With DFT (r2SCAN), we obtain for Al1 Co1 Fe6 Ti4 (P-3m1, No. 164) a magnetic moment of 0.83 Bohr magnetons per atom.
With r²SCAN+D4, we obtain for Ge8 Hf5 Sc4 Se24 (Cm, No. 8) a magnetic moment of 0.00 Bohr magnetons per atom.
With r²SCAN+U, we obtain for γ-lithium iron(III) oxide a magnetic moment of 0.00 Bohr magnetons per atom.
Calculations on Mg6 O8 Sn1 (Fm-3m, No. 225) with DFT (r2SCAN) yield a magnetic moment of 0.00 Bohr magnetons per atom.
With DFT (r2SCAN), we obtain for Ge2 N6 Ti3 (R-3m, No. 166) a magnetic moment of 0.00 Bohr magnetons per atom.
Calculations on Ti2MoTe2S4 (R-3m) with r²SCAN+rVV10 yield a magnetic moment of 0.00 Bohr magnetons per atom.
Calculations on iridium oxide (IrO2) (Pbcn, No. 60) with DFT (r2SCAN) yield a magnetic moment of 0.00 Bohr magnetons per atom.
Calculations on Be11 Se12 Yb1 (P-31m, No. 162) with hybrid DFT (HSE06) yield a magnetic moment of 0.00 Bohr magnetons per atom.
Calculations on NiGa2O4 (P4122) with r²SCANh yield a magnetic moment of 0.00 Bohr magnetons per atom.
Calculations on Zr4O11H6 (C2) with DFT (r2SCAN) yield a magnetic moment of 0.00 Bohr magnetons per atom.
Calculations on Mg9 N3 P1 Sb2 (P4/mmm, No. 123) with DFT (r2SCAN) yield a magnetic moment of 0.00 Bohr magnetons per atom.
With DFT (r2SCAN), we obtain for CdZnGaAlSbAsS2 (P21) a magnetic moment of 0.00 Bohr magnetons per atom.
With r²SCAN+rVV10, we obtain for ordered Ta0.5Nb0.5S3 (P-1, No. 2) a magnetic moment of 0.00 Bohr magnetons per atom.
Calculations on La8 Mo7 O24 (P-1, No. 2) with r²SCAN+U yield a magnetic moment of 0.00 Bohr magnetons per atom.
Calculations on Hf5 La3 N10 Y2 (C2/m, No. 12) with DFT (r2SCAN) yield a magnetic moment of 0.00 Bohr magnetons per atom.
With DFT (r2SCAN), we obtain for Hf4 N9 Rb1 Ta2 (Cmcm, No. 63) a magnetic moment of 0.00 Bohr magnetons per atom.
Calculations on Ga1 Rh1 Zn2 (Cmme, No. 67) with r²SCAN+rVV10 yield a magnetic moment of 0.00 Bohr magnetons per atom.
Calculations on In2 K1 N4 V1 (P3121, No. 152) with DFT (r2SCAN) yield a magnetic moment of 0.00 Bohr magnetons per atom.
Calculations on Mg2UN3 (C2/m) with DFT (r2SCAN) yield a magnetic moment of 0.00 Bohr magnetons per atom.
Calculations on HgZn3Te4 (P3m1) with r²SCAN+rVV10 yield a magnetic moment of 0.00 Bohr magnetons per atom.
Calculations on Cd2ZnSe3 (Cc) with hybrid DFT (HSE06) yield a magnetic moment of 0.00 Bohr magnetons per atom.
Calculations on sodium yttrium sulfide (NaYS2) (R-3m, No. 166) with DFT (r2SCAN) yield a magnetic moment of 0.00 Bohr magnetons per atom.
Calculations on Mg25 Se27 Sn1 (Cm, No. 8) with r²SCAN+rVV10 yield a magnetic moment of 0.00 Bohr magnetons per atom.
Calculations on Ba5 O11 Ta2 (Cmcm, No. 63) with DFT (r2SCAN) yield a magnetic moment of 0.00 Bohr magnetons per atom.
With DFT (r2SCAN), we obtain for iridium monoboride (IrB) (P-6m2, No. 187) a magnetic moment of 0.00 Bohr magnetons per atom.
Calculations on N6 Sc1 W4 (P-31m, No. 162) with DFT (r2SCAN) yield a magnetic moment of 0.00 Bohr magnetons per atom.
With r²SCAN0, we obtain for Al16 Hf7 O40 Si1 (Pmm2, No. 25) a magnetic moment of 0.00 Bohr magnetons per atom.
With r²SCAN+rVV10, we obtain for Cu6PtTe6 (P-31m) a magnetic moment of 0.00 Bohr magnetons per atom.
Calculations on Ta2NiS6 (C2/m) with r²SCAN+rVV10 yield a magnetic moment of 0.00 Bohr magnetons per atom.
With r²SCAN+U, we obtain for Y18MnMo5O36 (P-3) (remark: the magnetic order is undecided) a magnetic moment of 0.05 Bohr magnetons per atom.
Calculations on Ag2 Al2 S3 Te1 (C2, No. 5) with DFT (r2SCAN) yield a magnetic moment of 0.00 Bohr magnetons per atom.
With hybrid DFT (HSE06), we obtain for Ac2 Al1 O6 V1 (I4/mmm, No. 139) a magnetic moment of 0.00 Bohr magnetons per atom.